compound; symmetry; method; magnetic moment [μ_B/atom]
Hf2SbS4Br3; P-3; DFT-PBE; 0.00
IrLaSi3; #107; DFT-r2SCAN; 0.00
CdSiP2; Pmc21; DFT-r2SCAN; 0.00
ClNbTe; #157; r2SCAN+rVV10; 0.00
Mn4Mo3O13; #121; DFT-PBE; 0.00
Mg7Pb5Rb6; #107; DFT-r2SCAN; 0.00
C6N6Ni2Ru; #162; DFT-r2SCAN; 0.00
VF3; I4/mcm; r2SCAN+U; 0.50
Ge2La4Pt3Te2; #44; DFT-PBE; 0.00
Ba2PI; R-3m; HSEsol; 0.00
CaCdI4; Cm; r2SCAN+rVV10; 0.00
BeNaP; #129; DFT-HSE06; 0.00